DFT results

1. MgPt6Ta [P4/mmm]: r²SCAN modulus of elasticity in shear 104 GPa, elastic modulus 272 GPa